Task: estimate the PBE result for Mo4TiB15 (P-62m, no. 189).
Answer: density 5.98 g/cm³, energy above competing phases 330 meV/atom, cohesive energy 6.31 eV/atom and states at Fermi level 0.33 per eV per atom

Q: What does r2SCAN give for TlRh3B (Pm-3m, no. 221)?
A: The density is 12.24 g/cm³, the energy above competing phases is 27 meV/atom, the cohesive energy is 5.12 eV/atom and the states at Fermi level is 0.68 per eV per atom.

Task: estimate the PBE result for AuMgBaLiAs2 (C2/m, no. 12).
Answer: density 5.99 g/cm³, energy above competing phases 67 meV/atom and cohesive energy 3.11 eV/atom

Task: estimate the r2SCAN+D4 result for GeAsS (P-3m1).
Answer: density 4.31 g/cm³ and energy above competing phases 86 meV/atom

Task: estimate the r2SCAN result for Hf3CoCu2Al3 (P-62m).
Answer: density 9.38 g/cm³, cohesive energy 5.19 eV/atom and states at Fermi level 0.58 per eV per atom

Q: What does r2SCAN give for Sn2InNa (C222_1, no. 20)?
A: The density is 5.15 g/cm³ and the cohesive energy is 2.71 eV/atom.

Task: estimate the r2SCAN result for CaBa2BN3 (P4/mmm, no. 123).
Answer: density 4.59 g/cm³, energy above competing phases 83 meV/atom and cohesive energy 4.82 eV/atom

Q: What does PBE give for α-anhydrous cadmium sulfate (Pmn2_1, no. 31)?
A: The density is 4.42 g/cm³, the energy above competing phases is 10 meV/atom and the cohesive energy is 4.05 eV/atom.
When CdSO4 (Pmn21) is measured, the density is 4.691 g/cm³ (given as specific gravity).

Task: estimate the r2SCAN+rVV10 result for sulfurous oxychloride (P-1, no. 2).
Answer: density 2.14 g/cm³, energy above competing phases 6 meV/atom and cohesive energy 2.83 eV/atom

Task: estimate the r2SCAN+U result for RuCrMn2O6 (R3, no. 146).
Answer: density 5.58 g/cm³ and energy above competing phases 40 meV/atom

Q: What does r2SCAN give for YMgAu2 (Fm-3m)?
A: The density is 10.27 g/cm³, the cohesive energy is 3.98 eV/atom and the states at Fermi level is 0.47 per eV per atom.

Q: What does r2SCAN give for Rb3NbO6 (P1, no. 1)?
A: The density is 3.81 g/cm³ and the cohesive energy is 4.42 eV/atom.